At the HSE level, Sn_{Bi} (site 2 of 2) in Sr3BiO6 (R-3, rhombohedral) (1 in every 4 substituted) shows a N(E) within ~0.4 eV of E_F of 0.769 states/eV per atom. According to GGA-PBEsol, Zn_{Ag} in RbAg2PS2Se2 (C2, monoclinic) (1 in every 8 substituted) has an energy of substitution of 0.4 eV. According to r²SCAN, Bi_{Te} (site 1 of 3) in HgZn3Te4 (Pmn2_1, orthorhombic) (1 in every 16 substituted) has an energy of substitution of 1.9 eV. At the GGA-PBEsol level, CrMn2C (Cmcm) shows an E_f of -0.2 eV atom⁻¹. According to PET-OMAD-S (machine-learned potential), the (110) surface of Ir4PtAl5 (P4/mmm, tetragonal) (t_film = 6.2 Å) has a surface energy per unit area of 1.8 J/m². At the HISS level, Ru7Ge2Si5 (P4/mmm, tetragonal) shows a N(E) within ~0.4 eV of E_F of 0.095 states/eV per atom. According to rVV10, a sheet of Zr3TaS8 (R-3m) (3 layers) has a work function Φ of 5.5 eV. According to r2SCAN+rVV10, CdHgO2 (Pmmn, orthorhombic) has a reflectance at 589 nm of 26.63 %, an optical constant n at 589 nm of 2.864, an extinction coefficient k at 589 nm of 0.826, an optical constant n at 193 nm of 1.795 and an extinction coefficient k at 193 nm of 1.075.